When stannite-type Cu2CoGeS4 is calculated with r²SCAN, the net magnetic moment μ is 0.00 μB per atom.

When ordered WBr1.5Cl1.5 (Pmmn) is calculated with r2SCAN+U+rVV10, the net magnetic moment μ is 0.00 μB per atom.

We ran optB86b-vdW on YBiPoSe2 (P6_3mc) and found that its calculated minimum direct band gap is 0.66 eV.

We ran r2SCAN+U on BaSrNiPoO6 (I-4) and found that its volume per atom is 13.7 A^3/atom.

We ran r2SCAN+U on KBaMo2O6 (F-43m) and found that its volume per atom is 13.1 A^3/atom.

We ran r²SCAN on KMn2ScS4 (P-3m1) and found that its largest local moment is 4.13 Bohr magnetons, its saturation magnetisation μ_0M_s is 0.00 T and its energy by which FM order is favored over the best competing order is -119 meV per magnetic atom.

When SrAlRuO5 (C2/c) is calculated with r²SCAN, the largest local moment is 1.41 Bohr magnetons, the saturation magnetisation μ_0M_s is 0.00 T and the energy by which FM order is favored over the best competing order is -138 meV per magnetic atom.

When Pb2NiWO6 (R3) is calculated with r2SCAN+U, the net magnetic moment μ is 0.00 μB per atom.